formula, symmetry, theory, result
Ce₃NiGe₂, "Pnma, #62", DFT (r2SCAN), cerium 5d density of states at the Fermi energy per eV per cerium atom 0.39; cerium 4f density of states at the Fermi energy per eV per cerium atom 1.02; nickel 3d density of states at the Fermi energy per eV per nickel atom 0.27; germanium 4s density of states at the Fermi energy per eV per germanium atom 0.006; germanium 4p density of states at the Fermi energy per eV per germanium atom 0.14
YbAlB₄, "Cmmm, #65", DFT (r2SCAN), ytterbium 5d density of states at the Fermi energy per eV per ytterbium atom 0.15; ytterbium 4f density of states at the Fermi energy per eV per ytterbium atom 1.11; aluminum 3p density of states at the Fermi energy per eV per aluminum atom 0.046; boron 2p density of states at the Fermi energy per eV per boron atom 0.11
Ca₂InBi₄, "I4/mmm, #139", r2SCAN+rVV10, calcium 3d density of states at the Fermi energy per eV per calcium atom 0.20; indium 5s density of states at the Fermi energy per eV per indium atom 0.18; indium 5p density of states at the Fermi energy per eV per indium atom 0.16; bismuth 6s density of states at the Fermi energy per eV per bismuth atom 0.028; bismuth 6p density of states at the Fermi energy per eV per bismuth atom 0.45
CaMgIn, P4/nmm, DFT (r2SCAN), calcium 3d density of states at the Fermi energy per eV per calcium atom 0.37; indium 5s density of states at the Fermi energy per eV per indium atom 0.016; indium 5p density of states at the Fermi energy per eV per indium atom 0.97
Y₂Cr₄Zn₃C₃, "C2/c, #15", DFT (r2SCAN), yttrium 4d density of states at the Fermi energy per eV per yttrium atom 0.37; chromium 3d density of states at the Fermi energy per eV per chromium atom 0.66; zinc 3d density of states at the Fermi energy per eV per zinc atom 0.008; carbon 2p density of states at the Fermi energy per eV per carbon atom 0.15
LaCuAu₄Al₂, "R3̄m, #166", DFT (r2SCAN), lanthanum 5d density of states at the Fermi energy per eV per lanthanum atom 0.63; lanthanum 4f density of states at the Fermi energy per eV per lanthanum atom 0.076; copper 3d density of states at the Fermi energy per eV per copper atom 0.089; gold 5d density of states at the Fermi energy per eV per gold atom 0.086; aluminum 3p density of states at the Fermi energy per eV per aluminum atom 0.42
La4GaTeSe2, P2/m, r2SCAN+rVV10, selenium 4p density of states at the Fermi energy per eV per selenium atom 0.071
ScMgB, "P3̄m1, #164", DFT (r2SCAN), scandium 3d density of states at the Fermi energy per eV per scandium atom 1.32; boron 2p density of states at the Fermi energy per eV per boron atom 0.13